DFT results

According to binary-encounter-Bethe (BEB) theory on Hartree-Fock orbitals with an ωB97M-V threshold, gaseous GaHFCl (name: chlorofluorohydridogallium) (remark: not checked against measurements) has an electron-impact total ionization cross section (TICS) at 15 eV of 0.536 Å², an electron-impact total ionization cross section (TICS) at 20 eV of 1.98 Å², an electron-impact total ionization cross section (TICS) at 30 eV of 4.16 Å², an electron-impact total ionization cross section (TICS) at 50 eV of 6.14 Å², an electron-impact total ionization cross section (TICS) at 70 eV of 6.74 Å² and an electron-impact total ionization cross section (TICS) at 100 eV of 6.79 Å².
According to binary-encounter-Bethe (BEB) theory on Hartree-Fock orbitals with an ωB97M-V threshold, gaseous C2H5F (name: fluoroethane) (remark: not checked against measurements; its ionization threshold is unsure) has an electron-impact total ionization cross section (TICS) at 15 eV of 0.254 Å², an electron-impact total ionization cross section (TICS) at 20 eV of 1.30 Å², an electron-impact total ionization cross section (TICS) at 30 eV of 3.32 Å², an electron-impact total ionization cross section (TICS) at 50 eV of 5.34 Å², an electron-impact total ionization cross section (TICS) at 70 eV of 6.00 Å² and an electron-impact total ionization cross section (TICS) at 100 eV of 6.12 Å².
According to binary-encounter-Bethe (BEB) theory on Hartree-Fock orbitals with an ωB97M-V threshold, gaseous ClF (name: chlorine monofluoride) (remark: not checked against measurements) has an electron-impact total ionization cross section (TICS) at 15 eV of 0.335 Å², an electron-impact total ionization cross section (TICS) at 20 eV of 1.01 Å², an electron-impact total ionization cross section (TICS) at 30 eV of 2.28 Å², an electron-impact total ionization cross section (TICS) at 50 eV of 3.54 Å², an electron-impact total ionization cross section (TICS) at 70 eV of 3.95 Å² and an electron-impact total ionization cross section (TICS) at 100 eV of 4.02 Å².
At the binary-encounter-Bethe (BEB) theory on Hartree-Fock orbitals with an ωB97M-V threshold level, gaseous NF2Cl (name: chlorodifluoroamine) (remark: not checked against measurements) shows an electron-impact total ionization cross section (TICS) at 15 eV of 0.285 Å², an electron-impact total ionization cross section (TICS) at 20 eV of 1.17 Å², an electron-impact total ionization cross section (TICS) at 30 eV of 3.05 Å², an electron-impact total ionization cross section (TICS) at 50 eV of 5.11 Å², an electron-impact total ionization cross section (TICS) at 70 eV of 5.91 Å² and an electron-impact total ionization cross section (TICS) at 100 eV of 6.19 Å².
At the binary-encounter-Bethe (BEB) theory on Hartree-Fock orbitals with an ωB97M-V threshold level, gaseous ClCN (name: cyanogen chloride) (remark: not checked against measurements) shows an electron-impact total ionization cross section (TICS) at 15 eV of 0.412 Å², an electron-impact total ionization cross section (TICS) at 20 eV of 1.54 Å², an electron-impact total ionization cross section (TICS) at 30 eV of 3.49 Å², an electron-impact total ionization cross section (TICS) at 50 eV of 5.23 Å², an electron-impact total ionization cross section (TICS) at 70 eV of 5.71 Å² and an electron-impact total ionization cross section (TICS) at 100 eV of 5.67 Å².
At the binary-encounter-Bethe (BEB) theory on Hartree-Fock orbitals with an ωB97M-V threshold level, gaseous HNO3 (name: nitric acid) (remark: not checked against measurements) shows an electron-impact total ionization cross section (TICS) at 15 eV of 0.144 Å², an electron-impact total ionization cross section (TICS) at 20 eV of 0.841 Å², an electron-impact total ionization cross section (TICS) at 30 eV of 2.42 Å², an electron-impact total ionization cross section (TICS) at 50 eV of 4.27 Å², an electron-impact total ionization cross section (TICS) at 70 eV of 5.06 Å² and an electron-impact total ionization cross section (TICS) at 100 eV of 5.40 Å².
At the binary-encounter-Bethe (BEB) theory on Hartree-Fock orbitals with an ωB97M-V threshold level, gaseous CF3OO (name: trifluoromethylperoxyl radical) (remark: not checked against measurements) shows an electron-impact total ionization cross section (TICS) at 15 eV of 0.0714 Å², an electron-impact total ionization cross section (TICS) at 20 eV of 0.429 Å², an electron-impact total ionization cross section (TICS) at 30 eV of 2.17 Å², an electron-impact total ionization cross section (TICS) at 50 eV of 4.56 Å², an electron-impact total ionization cross section (TICS) at 70 eV of 5.71 Å² and an electron-impact total ionization cross section (TICS) at 100 eV of 6.36 Å².
According to binary-encounter-Bethe (BEB) theory on Hartree-Fock orbitals with an ωB97M-V threshold, gaseous CF3OH (name: trifluoromethanol) (remark: not checked against measurements) has an electron-impact total ionization cross section (TICS) at 15 eV of 0.0488 Å², an electron-impact total ionization cross section (TICS) at 20 eV of 0.409 Å², an electron-impact total ionization cross section (TICS) at 30 eV of 2.03 Å², an electron-impact total ionization cross section (TICS) at 50 eV of 4.16 Å², an electron-impact total ionization cross section (TICS) at 70 eV of 5.18 Å² and an electron-impact total ionization cross section (TICS) at 100 eV of 5.73 Å².
At the binary-encounter-Bethe (BEB) theory on Hartree-Fock orbitals with an ωB97M-V threshold level, gaseous GeH4 (name: germane) (remark: not checked against measurements) shows an electron-impact total ionization cross section (TICS) at 15 eV of 0.997 Å², an electron-impact total ionization cross section (TICS) at 20 eV of 2.48 Å², an electron-impact total ionization cross section (TICS) at 30 eV of 4.33 Å², an electron-impact total ionization cross section (TICS) at 50 eV of 5.38 Å², an electron-impact total ionization cross section (TICS) at 70 eV of 5.35 Å² and an electron-impact total ionization cross section (TICS) at 100 eV of 4.91 Å².
According to binary-encounter-Bethe (BEB) theory on Hartree-Fock orbitals with an ωB97M-V threshold, gaseous TeO3 (name: tellurium trioxide) (remark: not checked against measurements) has an electron-impact total ionization cross section (TICS) at 15 eV of 0.354 Å², an electron-impact total ionization cross section (TICS) at 20 eV of 1.72 Å², an electron-impact total ionization cross section (TICS) at 30 eV of 4.09 Å², an electron-impact total ionization cross section (TICS) at 50 eV of 6.38 Å², an electron-impact total ionization cross section (TICS) at 70 eV of 7.18 Å² and an electron-impact total ionization cross section (TICS) at 100 eV of 7.36 Å².
According to binary-encounter-Bethe (BEB) theory on Hartree-Fock orbitals with an ωB97M-V threshold, gaseous TiF4(CO) (name: carbonyltetrafluorotitanium) (remark: not checked against measurements; its ionization threshold is unsure; Hartree-Fock's electronic state may differ from DFT's) has an electron-impact total ionization cross section (TICS) at 15 eV of 0.0345 Å², an electron-impact total ionization cross section (TICS) at 20 eV of 0.580 Å², an electron-impact total ionization cross section (TICS) at 30 eV of 3.29 Å², an electron-impact total ionization cross section (TICS) at 50 eV of 6.36 Å², an electron-impact total ionization cross section (TICS) at 70 eV of 7.78 Å² and an electron-impact total ionization cross section (TICS) at 100 eV of 8.55 Å².
At the binary-encounter-Bethe (BEB) theory on Hartree-Fock orbitals with an ωB97M-V threshold level, gaseous SiF3(OSiH3) (name: trifluoro(siloxy)silane) (remark: not checked against measurements) shows an electron-impact total ionization cross section (TICS) at 15 eV of 0.518 Å², an electron-impact total ionization cross section (TICS) at 20 eV of 1.77 Å², an electron-impact total ionization cross section (TICS) at 30 eV of 4.91 Å², an electron-impact total ionization cross section (TICS) at 50 eV of 8.04 Å², an electron-impact total ionization cross section (TICS) at 70 eV of 9.18 Å² and an electron-impact total ionization cross section (TICS) at 100 eV of 9.51 Å².
According to binary-encounter-Bethe (BEB) theory on Hartree-Fock orbitals with an ωB97M-V threshold, gaseous ZnFCl (name: chlorofluorozinc) (remark: not checked against measurements) has an electron-impact total ionization cross section (TICS) at 15 eV of 0.571 Å², an electron-impact total ionization cross section (TICS) at 20 eV of 1.92 Å², an electron-impact total ionization cross section (TICS) at 30 eV of 3.92 Å², an electron-impact total ionization cross section (TICS) at 50 eV of 5.83 Å², an electron-impact total ionization cross section (TICS) at 70 eV of 6.43 Å² and an electron-impact total ionization cross section (TICS) at 100 eV of 6.53 Å².
According to binary-encounter-Bethe (BEB) theory on Hartree-Fock orbitals with an ωB97M-V threshold, gaseous MoOF4 (name: tetrafluorooxomolybdenum) (remark: not checked against measurements; Hartree-Fock's electronic state may differ from DFT's) has an electron-impact total ionization cross section (TICS) at 15 eV of 0.0403 Å², an electron-impact total ionization cross section (TICS) at 20 eV of 0.599 Å², an electron-impact total ionization cross section (TICS) at 30 eV of 3.01 Å², an electron-impact total ionization cross section (TICS) at 50 eV of 5.86 Å², an electron-impact total ionization cross section (TICS) at 70 eV of 7.20 Å² and an electron-impact total ionization cross section (TICS) at 100 eV of 7.95 Å².
At the binary-encounter-Bethe (BEB) theory on Hartree-Fock orbitals with an ωB97M-V threshold level, gaseous CN (name: cyano radical) (remark: not checked against measurements) shows an electron-impact total ionization cross section (TICS) at 15 eV of 0.0664 Å², an electron-impact total ionization cross section (TICS) at 20 eV of 0.688 Å², an electron-impact total ionization cross section (TICS) at 30 eV of 1.72 Å², an electron-impact total ionization cross section (TICS) at 50 eV of 2.66 Å², an electron-impact total ionization cross section (TICS) at 70 eV of 2.95 Å² and an electron-impact total ionization cross section (TICS) at 100 eV of 2.98 Å².
According to binary-encounter-Bethe (BEB) theory on Hartree-Fock orbitals with an ωB97M-V threshold, gaseous WOF4 (name: tetrafluorooxotungsten) (remark: not checked against measurements; Hartree-Fock's electronic state may differ from DFT's) has an electron-impact total ionization cross section (TICS) at 15 eV of 0.0662 Å², an electron-impact total ionization cross section (TICS) at 20 eV of 0.644 Å², an electron-impact total ionization cross section (TICS) at 30 eV of 3.09 Å², an electron-impact total ionization cross section (TICS) at 50 eV of 5.95 Å², an electron-impact total ionization cross section (TICS) at 70 eV of 7.28 Å² and an electron-impact total ionization cross section (TICS) at 100 eV of 8.01 Å².